First-principles data

Calculations on SnP2S6 (C2) with r²SCAN+rVV10 yield a density of 3.02 g/cm³ and a cohesive energy of 3.60 eV/atom.
With r²SCAN, we obtain for Be2AlCN (R3m) a density of 2.85 g/cm³ and a cohesive energy of 5.48 eV/atom.
With r²SCAN+rVV10, we obtain for RbIBrCl (Cm) a density of 3.75 g/cm³, an energy above competing phases of 44 meV/atom and a cohesive energy of 2.44 eV/atom.
Calculations on Cs3PdC2 (P-31m) with r²SCAN yield a density of 3.84 g/cm³, a cohesive energy of 3.56 eV/atom and a states at Fermi level of 0.155 per eV per atom.
Calculations on PtGa4 (P4/mmm) with r²SCAN yield a density of 8.24 g/cm³, an energy above competing phases of 57 meV/atom and a states at Fermi level of 0.29 per eV per atom.
With r²SCAN, we obtain for AlSiCN (P3m1) a density of 3.24 g/cm³, a cohesive energy of 6.10 eV/atom and a states at Fermi level of 0.024 per eV per atom.
Calculations on CsHfIO6 (Imma) with r²SCAN yield a density of 6.19 g/cm³, an energy above competing phases of 50 meV/atom and a cohesive energy of 4.60 eV/atom.
With r²SCAN, we obtain for KInO2 (Fd-3m) a density of 5.43 g/cm³, an energy above competing phases of 72 meV/atom and a cohesive energy of 3.98 eV/atom.
Calculations on L10 PtZn (P4/mmm) with r²SCAN+rVV10 yield a density of 15.47 g/cm³, an energy above competing phases of -88 meV/atom, a cohesive energy of 4.53 eV/atom and a states at Fermi level of 0.21 per eV per atom.
Calculations on Sr2TaReO6 (Fm-3m) with r²SCAN yield a density of 8.25 g/cm³, a cohesive energy of 6.37 eV/atom and a states at Fermi level of 0.12 per eV per atom.
Calculations on tetragonal double perovskite Sr2GaSbO6 with r²SCAN yield a density of 6.30 g/cm³, an energy above competing phases of -13 meV/atom and a cohesive energy of 5.07 eV/atom. When Sr2GaSbO6 (I4/m) is measured, the density is 6.22 g/cm³ (tetragonal).
With r²SCAN, we obtain for CaSn2 (R-3m) a density of 4.98 g/cm³, a cohesive energy of 3.40 eV/atom and a states at Fermi level of 0.082 per eV per atom.
Calculations on TmZn2 (Imma) with r²SCAN yield a density of 8.82 g/cm³, an energy above competing phases of -47 meV/atom and a states at Fermi level of 0.46 per eV per atom.
Calculations on ThSn (Fm-3m) with r²SCAN yield a density of 8.79 g/cm³, an energy above competing phases of 17 meV/atom, a cohesive energy of 5.23 eV/atom and a states at Fermi level of 0.27 per eV per atom.
Calculations on NaSr4 (P63/mmc) with r²SCAN yield a density of 2.30 g/cm³, an energy above competing phases of 37 meV/atom, a cohesive energy of 1.62 eV/atom and a states at Fermi level of 0.98 per eV per atom.
With r²SCAN, we obtain for La3Ni4Ge2 (P-62m) a density of 7.17 g/cm³, a cohesive energy of 4.79 eV/atom and a states at Fermi level of 0.75 per eV per atom.
With r²SCAN, we obtain for Cs2RbSbO3 (P213) a density of 4.68 g/cm³, an energy above competing phases of 3 meV/atom and a cohesive energy of 3.53 eV/atom.
With r²SCAN, we obtain for Zr3O (P-31m) a density of 6.65 g/cm³, an energy above competing phases of 46 meV/atom, a cohesive energy of 6.45 eV/atom and a states at Fermi level of 0.69 per eV per atom.
Calculations on KMg2BiTe (I4mm) with r²SCAN+rVV10 yield a density of 4.30 g/cm³, an energy above competing phases of 0 meV/atom and a cohesive energy of 2.71 eV/atom.
With LDA, we obtain for Ta3Te2 (I4/mmm) a density of 12.39 g/cm³ and a states at Fermi level of 0.46 per eV per atom.
With rev-vdW-DF2, we obtain for CsSnP (P63mc) a density of 4.68 g/cm³ and an energy above competing phases of 9 meV/atom.
With r²SCAN+rVV10, we obtain for Sr2InI4Br (I4/mcm) a density of 4.96 g/cm³, an energy above competing phases of 46 meV/atom and a cohesive energy of 3.37 eV/atom.
Calculations on Ra3Al2N4 (Pnna) with GGA-PBEsol yield a density of 7.88 g/cm³.
Calculations on ScPd3Au (Cmmm) with GGA-PBEsol yield a density of 11.92 g/cm³ and a states at Fermi level of 0.31 per eV per atom.